Within DD-PBE0 on HSE06 geometries, Ni on Zn's site in wurtzite ZnO (space group P63mc) (charge 0, spin 1, about Cs symmetry, nucleus: Ni with 4 O at 1.96 to 1.99 Å, part of the defect and with the most spin) (remark: transition-metal guests' couplings missed their lab check; much of the isotropic part may be the PAW potential's error; the orbital term is left out, and may be large) is found to have an isotropic ⁶¹Ni hyperfine interaction of 59.2 MHz.
Within HSE06, the Niᵢ–B_Si pair in diamond cubic silicon (space group Fd3̄m) (charge 0, spin 1/2, about Cs symmetry, nucleus: Ni with 1 B at 2.10 Å and 7 Si at 2.44 to 2.77 Å, part of the defect and with the most spin) (remark: transition-metal guests' couplings missed their lab check; much of the isotropic part may be the PAW potential's error; the orbital term is left out, and may be large) is found to have an isotropic ⁶¹Ni hyperfine interaction of 46.8 MHz.
The Ni_La defect in A-lanthanum oxide (charge +1, spin 2, about Cs symmetry, nucleus: Ni with 4 O at 1.86 to 1.93 Å, part of the defect and with the most spin) was studied in DD-PBE0 on HSE06 geometries (remark: transition-metal guests' couplings missed their lab check; a lower, rearranged state exists; much of the isotropic part may be the PAW potential's error; the orbital term is left out, and may be large), where its isotropic ⁶¹Ni hyperfine interaction equals 43.4 MHz.
The Ni_Si defect in zinc-blende silicon carbide (3C polytype, charge 0, spin 1, about Cs symmetry, nucleus: Ni with 4 C at 1.95 to 1.96 Å, part of the defect and with the most spin) was studied in PBEsol on HSE06 geometries (remark: transition-metal guests' couplings missed their lab check; much of the isotropic part may be the PAW potential's error; the orbital term is left out, and may be large), where its isotropic ⁶¹Ni hyperfine interaction equals 18.3 MHz.